Within DFT (r2SCAN), MnP-type platinum silicide (biaxial ε∥ = -1.5%, (100) plane) is found to have a D(E) averaged from about 0.2 eV below to about 0.2 eV above EF of 0.230 states/eV per atom, a strain energy Es of 7.140 meV atom⁻¹ and an average of the two in-plane principal stresses (tension taken as positive) of -4.951 GPa.
Within DFT-LDA, BaPt3Ga2 in P6/mmm (remark: doubtful) is found to have a D(E) averaged from about 0.2 eV below to about 0.2 eV above EF of 0.289 states/eV per atom.
Within DFT (r2SCAN), V6PtIn in Pm-3 (remark: doubtful: the average over energy may be far from the value at the Fermi level itself, and can even change the other way) is found to have a D(E) averaged from about 0.2 eV below to about 0.2 eV above EF of 1.237 states/eV per atom.
AuGeAs2 in C2/m (biaxial ε∥ = -0.75%, (010) plane) was studied in DFT (r2SCAN), where its D(E) averaged from about 0.2 eV below to about 0.2 eV above EF equals 0.307 states/eV per atom, its Fermi velocity averaged over the Fermi surface equals 9.342 10⁵ m/s, its strain energy Es equals 0.911 meV atom⁻¹ and its average of the two in-plane principal stresses (tension taken as positive) equals -1.044 GPa.
Pt3Pd3Ge2Si in Amm2 was studied in WC, where its D(E) averaged from about 0.2 eV below to about 0.2 eV above EF equals 0.263 states/eV per atom.
Within DFT (r2SCAN), ordered Mg0.5Zn0.5Pt3 in Fm-3m (remark: doubtful) is found to have a D(E) averaged from about 0.2 eV below to about 0.2 eV above EF of 0.881 states/eV per atom.
Ag2PtCu2Al3 in Cmm2 (with the lattice vectors of Ir2PtCu2Al3) was studied in hybrid DFT (HSE06), where its D(E) averaged from about 0.2 eV below to about 0.2 eV above EF equals 0.242 states/eV per atom.
Within DFT (PBEsol), PtAu2Cu in Cmmm is found to have a D(E) averaged from about 0.2 eV below to about 0.2 eV above EF of 0.344 states/eV per atom, a Fermi velocity averaged over the Fermi surface of 7.665 10⁵ m/s, an arithmetic mean of the Voigt and Reuss shear moduli of 46.88 GPa, an E_VRH of 130.4 GPa, a direction-averaged Drude plasma frequency of 6.657 eV and a bulk resistivity × MFP, directional mean of 10.16 10⁻¹⁶ Ω m².
BaRh2As2 in I4/mmm (with the lattice vectors of BaRh2P2) was studied in DFT-LDA, where its D(E) averaged from about 0.2 eV below to about 0.2 eV above EF equals 0.565 states/eV per atom.
Ag3Sb in Pmmn (+1.5% biaxial strain in the (010) plane) was studied in hybrid DFT (HSE06), where its D(E) averaged from about 0.2 eV below to about 0.2 eV above EF equals 0.141 states/eV per atom, its strain energy Es equals 2.917 meV atom⁻¹ and its average of the two in-plane principal stresses (tension taken as positive) equals 1.462 GPa.
InGa2AsSb2 in P3m1 (biaxial ε∥ = -3.6%, (0001) plane) was studied in MS2, where its D(E) averaged from about 0.2 eV below to about 0.2 eV above EF equals 0.098 states/eV per atom.
Within DFT (PBEsol), WMn2Pt in P4/mmm (+1.6% uniaxial strain along [110]) is found to have a D(E) averaged from about 0.2 eV below to about 0.2 eV above EF of 0.808 states/eV per atom, a Fermi velocity averaged over the Fermi surface of 3.658 10⁵ m/s, a spin polarization P close to the Fermi level of -37.28 %, a maximum site-projected spin moment of 1.188 μB, a strain energy Es of 3.972 meV atom⁻¹ and a uniaxial normal stress (compression negative) of 5.976 GPa.
Within DFT-LDA, La4SnSe3 in I4/mmm (+0.8% uniaxial strain along [100]) is found to have a D(E) averaged from about 0.2 eV below to about 0.2 eV above EF of 0.407 states/eV per atom.
Within DFT (PBEsol), Ba2Zn3S5 in Cmmm is found to have a D(E) averaged from about 0.2 eV below to about 0.2 eV above EF of 0.176 states/eV per atom.
TaRuPt4 in F-43m (with the lattice vectors of TaRuNi4) was studied in hybrid DFT (HSE06), where its D(E) averaged from about 0.2 eV below to about 0.2 eV above EF equals 0.505 states/eV per atom.
CaCu4As2 in R-3m (shear strain of +2.25% between the [0001] and [1-100] directions) was studied in DFT-LDA, where its D(E) averaged from about 0.2 eV below to about 0.2 eV above EF equals 0.210 states/eV per atom, its strain energy Es equals 0.668 meV atom⁻¹ and its tangential stress equals 0.609 GPa.
Within SCAN, ScTiW in Imma is found to have a D(E) averaged from about 0.2 eV below to about 0.2 eV above EF of 1.942 states/eV per atom.
GdYIr3Ga in R3m (under 12 GPa) was studied in DFT (r2SCAN), where its D(E) averaged from about 0.2 eV below to about 0.2 eV above EF equals 0.492 states/eV per atom, its spin polarization P close to the Fermi level equals 2.27 % and its maximum site-projected spin moment equals 7.093 μB.
TaNb2MoP4 in P3m1 (with the lattice vectors of TaW2MoP4) was studied in mBEEF, where its D(E) averaged from about 0.2 eV below to about 0.2 eV above EF equals 0.291 states/eV per atom.
Within r²SCAN-L, TaWNb2C4 in Pmm2 is found to have a D(E) averaged from about 0.2 eV below to about 0.2 eV above EF of 0.664 states/eV per atom.
Within DFT-LDA, ZrPt2S5Se in P3m1 is found to have a D(E) averaged from about 0.2 eV below to about 0.2 eV above EF of 0.146 states/eV per atom.
Within HSEsol+SOC, W2Al in I4/mmm (with the lattice vectors of V2Al) is found to have a D(E) averaged from about 0.2 eV below to about 0.2 eV above EF of 0.615 states/eV per atom and a Fermi velocity averaged over the Fermi surface of 4.272 10⁵ m/s.
L21 ZrPd2In was studied in optB88-vdW, where its D(E) averaged from about 0.2 eV below to about 0.2 eV above EF equals 0.700 states/eV per atom and its Fermi velocity averaged over the Fermi surface equals 4.078 10⁵ m/s.
Within DFT (PBEsol), ordered Sn0.3Si0.7 in I-4m2 (-3% uniaxial deformation along [110]) (remark: doubtful: the average over energy may be far from the value at the Fermi level itself, and can even change the other way) is found to have a D(E) averaged from about 0.2 eV below to about 0.2 eV above EF of 0.187 states/eV per atom.
TiMoReS6 in Cm (at 3 GPa) was studied in rVV10, where its D(E) averaged from about 0.2 eV below to about 0.2 eV above EF equals 0.205 states/eV per atom.
Within hybrid DFT (HSE06), Sr2Ag in Pnnm (at 2 GPa) (remark: doubtful: the k-mesh, or the interpolation on it, may be too coarse) is found to have a D(E) averaged from about 0.2 eV below to about 0.2 eV above EF of 0.641 states/eV per atom.
In2AgSn2 in P3m1 was studied in hybrid DFT (HSE06), where its D(E) averaged from about 0.2 eV below to about 0.2 eV above EF equals 0.429 states/eV per atom.
Within hybrid DFT (HSE06), LuInOS in Cmme is found to have a D(E) averaged from about 0.2 eV below to about 0.2 eV above EF of 0.162 states/eV per atom.
Cr3N2 in R-3m (-2.4% [1-100] uniaxial strain, lateral dimensions fixed) was studied in DFT (r2SCAN), where its D(E) averaged from about 0.2 eV below to about 0.2 eV above EF equals 0.675 states/eV per atom, its strain energy Es equals 9.583 meV atom⁻¹ and its uniaxial normal stress (compression negative) equals -15.28 GPa.
Within SG4, Ti5Ru in Cmmm is found to have a D(E) averaged from about 0.2 eV below to about 0.2 eV above EF of 1.270 states/eV per atom.
Within DFT-LDA, silver gallium telluride in R-3m (with the lattice vectors of InGaTe2) is found to have a D(E) averaged from about 0.2 eV below to about 0.2 eV above EF of 0.632 states/eV per atom and a Fermi velocity averaged over the Fermi surface of 6.550 10⁵ m/s.
Within rMS-RPBEl, LaHfAs2 in R-3m is found to have a D(E) averaged from about 0.2 eV below to about 0.2 eV above EF of 0.391 states/eV per atom and a Fermi velocity averaged over the Fermi surface of 6.212 10⁵ m/s.